rVV10 run on Sb6S4Te5 [Cm, no. 8], 2D sheet, 2L finished: cleavage energy = 0.40 J/m2
vdW-DF-cx run on LiZnCl3 [C2/m, no. 12], 2D sheet, 1-layer slab finished: cleavage energy = 0.28 J/m2
r2SCAN+D3(BJ) run on PtSSe [Cm, no. 8], 2D sheet, 1-layer slab finished: cleavage energy = 0.46 J/m2
rVV10 run on LaH2I [R-3m], sheet, 2 layers finished: cleavage energy = 0.32 J/m2
PET-OMat-S+D3(BJ) (machine-learned potential) run on Mo2Se3Te [C2/m, no. 12], 2D sheet, 2L finished: cleavage energy = 0.60 J/m2
r2SCAN+D3(BJ) run on ZrMoSe4 [Cm], sheet, 2 layers finished: cleavage energy = 0.44 J/m2
r2SCAN+rVV10 run on Hf3TiS4Se4 [Cm, no. 8], 2D sheet, 1-layer slab finished: cleavage energy = 0.31 J/m2
HSE06+D3 run on Hf4SnSe9Te [Cm, no. 8], 2D sheet, 2L finished: cleavage energy = 0.24 J/m2
HSE06+D3 run on ScSCl [Pmmn, no. 59], 2D sheet, 1-layer slab finished: cleavage energy = 0.18 J/m2
r2SCAN+D3(BJ) run on NbSnSe4 [C2/m, no. 12], 2D sheet, 1-layer slab finished: cleavage energy = 0.36 J/m2
rVV10 run on ScHfTe4 [P2/m, no. 10], 2D sheet, 3L finished: cleavage energy = 0.48 J/m2
r2SCAN+D3(BJ) run on VS2 [Cmce, no. 64], 2D sheet, 2L finished: cleavage energy = 0.45 J/m2